DFT results

Formula  System  Method  Remark  O K-edge absorption onset shift relative to the same atom without the defect [eV]  O K-edge NEXAFS centroid shift referenced to the same atom without the defect [eV]
InGaZnO4 in a low-density amorphous state at 5.24 g/cm³  O atom (of a hydroxyl; neighbours Ga at 1.96 Å (which has 4 O), Zn at 2.04 Å (5 O), In at 2.52 Å (6 O); H at 0.984 Å; 0.98 Å from the defect) at interstitial H (charge +1; as a hydroxyl; nearest metals Ga at 2.4 Å, Zn at 2.5 Å, In at 2.9 Å, Zn at 2.9 Å and Zn at 3.0 Å)  LAK with a full core hole on r2SCAN geometries  such values missed their lab check; a learned potential made the glass; includes a lasting rearrangement of the glass  1.85  0.78